r2SCAN predicts that Al2C3Zr5 (R-3m, No. 166) has a net magnetic moment μ of 0.00 μB/atom. r²SCAN+rVV10 predicts that Cs2Se4W (Pnma, No. 62) has a net magnetic moment μ of 0.00 μB/atom. r2SCAN gives TaW (Fd-3m, No. 227) a net magnetic moment μ of 0.00 μB/atom. r²SCANh predicts that Al2Cu2S3Se (C2, No. 5) has a net magnetic moment μ of 0.00 μB/atom. HSE06 predicts that GaAl4Sb5 (R3m) has a net magnetic moment μ of 0.00 μB/atom. r²SCAN+rVV10 gives GaSiTe (R-3m, No. 166) a net magnetic moment μ of 0.00 μB/atom. r2SCAN gives Ga4Ni3Rh (P4/mmm, No. 123) a net magnetic moment μ of 0.00 μB/atom. r2SCAN gives C4MoTa4 (I4/m, No. 87) a net magnetic moment μ of 0.00 μB/atom. r²SCAN+rVV10 gives zinc orthoarsenate (P2_1/c, No. 14) a net magnetic moment μ of 0.00 μB/atom. r2SCAN predicts that B4NbReTa (Imm2, No. 44) (remark: the magnetic order is undecided) has a net magnetic moment μ of 0.03 μB/atom. r²SCAN+rVV10 gives Ag2CdSiTe4 (I-4, No. 82) a net magnetic moment μ of 0.00 μB/atom. r²SCAN+rVV10 gives Hg5Se (C2/m) a net magnetic moment μ of 0.00 μB/atom.